Calculations on the (010) surface plane of MnSr₃N₄ (space group P1, triclinic) (outermost layer Sr, subsurface Sr and SrN₃) with r2SCAN meta-GGA yield an electron work function of 2.3 eV.

Calculations on Si on Ga's site in Sc3Ga5O12 (space group Ia-3d) (site 24d at 0.38 0 0.25) with r2SCAN with HSE06 band edges (remark: further charges may be stable) yield a charge-state transition level (+1/0) referenced to the VBM of 4.97 eV and a charge-state transition level (+1/0) under the CBM of 0.47 eV.

Calculations on the (10-10) surface plane of Sn₂Zn₂SrBa (space group P-3m1, trigonal) (outermost layer Zn (out of ZnSn), subsurface Sn (out of ZnSn) and BaSr) with r2SCAN meta-GGA yield an outward shift δz of outer Zn atoms with respect to mid-slab of -0.37 Å.

With r2SCAN meta-GGA, we obtain for the (10-11) surface of Y2NS (space group R-3m) (ending in S over Y) an electron work function of 3.9 eV.

With r2SCAN meta-GGA, we obtain for a single ruthenium impurity atom in rhodium metal (remark: it replaces Rh) an enthalpy of solution from the pure element of 0.05 eV, a heat of solution ΔH_sol at the solubility limit of 0.07 eV, a ΔV of -0.2 Å³ per solute atom and a binding energy E_b of the most strongly bound adjacent solute–vacancy pair of -0.06 eV.

With r2SCAN+rVV10 with HSE06 band edges, we obtain for an Ag-on-Zn antisite (AgZn) in AlZn₂AgTe₄ (space group I-42m, tetragonal) (at the allowed chemical potentials that minimize its formation energy) a formation energy (charge 0, Fermi level at VBM) of 0.74 eV and a formation energy (charge -1, Fermi level at VBM) of 0.91 eV.

With PBE0, we obtain for a complex of a substitutional O impurity at the N site and a substitutional Ge impurity at the Si site (ON–GeSi) in beta-silicon nitride (remark: the host may rearrange around O_N(-1)) a binding energy for Ge_Si⁰ + O_N⁻¹ ⇌ (Ge_Si-O_N)⁻¹ (isolated defects minus complex) of 2.02 eV.

Calculations on a single gold impurity atom in yttrium disilicide (space group P6/mmm, hexagonal) with r2SCAN meta-GGA (remark: it replaces Si; with a chemical potential of 0.0 eV for the replaced atom) yield an enthalpy of solution from the pure element of -1.86 eV.

Calculations on a random alloy of ZnGe0.5Si0.5P2 (space group I-42d) with r2SCAN meta-GGA yield an avg. NN spacing (Ge–P) of 2.33 Å and an avg. NN spacing (Si–P) of 2.26 Å.

Calculations on interstitial Hf in HfZr3O8 (space group P1) with HSE06 hybrid DFT (remark: further charges may be stable) yield a charge-state transition level (+4/+3) referenced to the VBM of 3.84 eV, a charge-state transition level (+4/+3) under the CBM of 1.72 eV, a charge-state transition level (+3/+2) referenced to the VBM of 3.86 eV, a charge-state transition level (+3/+2) under the CBM of 1.70 eV, a charge-state transition level (+2/+1) referenced to the VBM of 4.10 eV and a charge-state transition level (+2/+1) under the CBM of 1.46 eV.

With r2SCAN meta-GGA, we obtain for the (101) surface plane of Cr₂Zr (space group I4₁/amd, tetragonal) (outermost layer 3 Cr, subsurface Zr) an electron work function of 4.2 eV.

With r2SCAN meta-GGA, we obtain for the (110) surface plane of KAuS₂O₈ (space group C2/c, monoclinic) (outermost layer K, subsurface 2 O) a mean tensile surface stress (τ_11 + τ_22)/2 of 0.2 N/m.

Calculations on a substitutional N impurity at the O site (NO) in hafnium tungstate (space group P2₁3, cubic) (12b site (0.04, 0.81, 0.82), under growth conditions most favorable to the defect) with r2SCAN with HSE06 band edges yield a formation energy (charge +3, Fermi level at VBM) of -2.43 eV, a formation energy (charge +2, Fermi level at VBM) of -0.45 eV, a formation energy (charge 0, Fermi level at VBM) of 3.80 eV and a formation energy (charge -1, Fermi level at VBM) of 5.93 eV.

Calculations on the (001) surface of C14H10AgN5O3S2 (space group P2/c) (ending in H over N, from the bulk band edges) with r2SCAN+rVV10 yield a conduction band minimum below the vacuum level of 3.6 eV.

With HSE06 hybrid DFT, we obtain for the (011) surface of OsBr4 (space group Pbca) (ending in Br (out of OsBr3) over Br (out of OsBr3), OsBr2 (out of OsBr3), Br, OsBr2 (out of OsBr3) and Br, from the bulk band edges) a conduction band minimum below the vacuum level of 5.6 eV.

With DD-RSH-CAM, we obtain for Nb on Ti's site in CuTiPSe5 (space group P-1) (site 2i at 0.23 0.5 0.5) a charge-state transition level (+1/0) referenced to the VBM of 0.06 eV and a charge-state transition level (+1/0) under the CBM of 1.09 eV.

With r2SCAN with HSE06 band edges, we obtain for MgSc2S4 (space group Fd-3m) a p-type limit of E_F − E_V of 0.39 eV and a depth of the n-type pinning level below E_C of -0.20 eV.

With r2SCAN+rVV10, we obtain for the (100) surface plane of vanadium pentafluoride (space group Pnma, orthorhombic) (outermost layer 2 F (out of VF₂), subsurface half a layer of F, half a layer of F, V, V (out of VF₂), F, 3 F, 3 F, F, VF₂, V and 4 F, from the bulk band edges) an E_vac − E_VBM of 10.4 eV.

Calculations on a complex of a substitutional C impurity at the O site and a substitutional Al impurity at the In site (CO–AlIn) in bixbyite indium(III) oxide with PBE0 (remark: the host may rearrange around C_O(+4)) yield a binding energy for Al_In⁰ + C_O⁺⁴ ⇌ (Al_In-C_O)⁺⁴ (isolated defects minus complex) of 0.90 eV.

With HSE06 hybrid DFT, we obtain for N on O's site in hexagonal La2O3 (space group P-3m1) a charge-state transition level (0/-1) referenced to the VBM of 2.31 eV and a charge-state transition level (0/-1) under the CBM of 3.00 eV.

Calculations on the (0001) surface of MoSn2 (space group P6222) (ending in half a plane of Sn over Sn) with r2SCAN meta-GGA yield a mean tensile surface stress (τ_11 + τ_22)/2 of 0.2 N/m.

Calculations on a substitutional Sb impurity at the Ge site (SbGe) in chalcopyrite magnesium germanium arsenide with r2SCAN with HSE06 band edges yield a charge-state transition level (+1/0) referenced to the VBM of 1.23 eV and a charge-state transition level (+1/0) under the CBM of 0.28 eV.

With HSE06 hybrid DFT, we obtain for a substitutional Fe impurity at the Mg site (FeMg) in Hg₂MgS₃ (space group Cmc2₁, orthorhombic) a charge-state transition level (+1/0) referenced to the VBM of 0.86 eV and a charge-state transition level (+1/0) under the CBM of 0.89 eV.

Calculations on a substitutional Zr impurity at the Tb site (ZrTb) in xenotime terbium phosphate with r2SCAN with HSE06 band edges yield a zero-phonon energy for hole capture at a centre of charge 0 of 5.13 eV, a relaxation energy E_rel (hole capture, initial charge 0) of 0.90 eV, a ⟨ħω⟩ (h⁺ capture, initial q = 0) of 93 meV, a lower-bound estimate of the Huang–Rhys parameter S for hole trapping in charge state 0 of 9.7, a classical activation energy for non-radiative capture of a hole by the defect with charge 0 of 4.96 eV and a free-to-bound emission peak (radiative hole capture, initial q = 0) of 4.23 eV.

Calculations on UPS (space group P4/nmm, tetragonal) with r2SCAN meta-GGA yield a P–P nearest-neighbor distance of 2.69 Å and a d_NN(U–S) of 2.81 Å.

With r2SCAN with HSE06 band edges, we obtain for P vacancy in pyrite-type PtP2 (space group Pa-3) (in the growth that favours it most) an E_form (E_F at midgap) of 2.90 eV.

With r2SCAN meta-GGA, we obtain for a randomly mixed alloy of Ba₂LaRu₀.₂₅Bi₀.₇₅O₆ (space group P-1, triclinic) a cell volume per atom of 17 Å³/atom.

Calculations on the (103) surface of GdRu2P2 (space group I4/mmm) (ending in Ru over P) with r2SCAN meta-GGA yield an outward shift δz of outer Ru atoms with respect to mid-slab of -0.22 Å.

Calculations on a S self-interstitial (Sᵢ) in sodium thioarsenite (space group P2₁3, cubic) with r2SCAN with HSE06 band edges (remark: further charges may be stable) yield an unpaired-electron count n_unp at a net charge of +2 of 0.00, an unpaired-electron count n_unp at a net charge of +1 of 1, an unpaired-electron count n_unp at a net charge of 0 of 0.00 and an unpaired-electron count n_unp at a net charge of -2 of 0.00.

With r2SCAN+rVV10 with HSE06 band edges, we obtain for a substitutional F impurity at the S site (FS) in hafnium trisulfide (space group Cmcm, orthorhombic) (4c position, (x, y, z) = (0, 0.72, 0.25), growth chemical potentials minimizing the defect's E_form) a formation energy (charge +1, Fermi level at VBM) of 0.42 eV, a formation energy (charge 0, Fermi level at VBM) of 1.93 eV and a formation energy (charge -1, Fermi level at VBM) of 2.89 eV.

With r2SCAN+rVV10 with HSE06 band edges, we obtain for a Zr self-interstitial (Zrᵢ) in zirconium disulfide (space group P6₃mc, hexagonal) (at the allowed chemical potentials that minimize its formation energy) (remark: further charges may be stable) a formation energy (charge +4, Fermi level at VBM) of -6.24 eV.

Calculations on a complex of a substitutional N impurity at the O site and a substitutional Ga impurity at the Al site (NO–GaAl) in α-aluminum oxide (space group R-3c, rhombohedral) with r2SCAN meta-GGA yield a binding energy for Ga_Al⁰ + N_O⁺³ ⇌ (Ga_Al-N_O)⁺³ (isolated defects minus complex) of 0.21 eV, a binding energy for Ga_Al⁰ + N_O⁺² ⇌ (Ga_Al-N_O)⁺² (isolated defects minus complex) of 0.21 eV, a binding energy for Ga_Al⁰ + N_O⁺¹ ⇌ (Ga_Al-N_O)⁺¹ (isolated defects minus complex) of 0.17 eV, a binding energy for Ga_Al⁰ + N_O⁰ ⇌ (Ga_Al-N_O)⁰ (isolated defects minus complex) of 0.12 eV and a binding energy for Ga_Al⁰ + N_O⁻¹ ⇌ (Ga_Al-N_O)⁻¹ (isolated defects minus complex) of 0.34 eV.